1. α-cristobalite SiO2(101) with 4.9 Si-H per nm², etch step (*O)3SiH + HF(g) + HF(g) → (*O)3SiF + HF(g) + H2(g) (HF replacing H, with a second HF as the proton's relay), 1.63 nm² surface cell: HSE06-D3(BJ)//r²SCAN+rVV10 (remark: not checked against measurements) co-adsorption energy of both molecules before reaction (negative if bound) -0.66 eV, reaction energy (from the separated reactants to the separated products) -1.32 eV, reaction energy (from the separated reactants to the adsorbed products, before desorption) -1.65 eV, desorption energy of both gaseous products 0.32 eV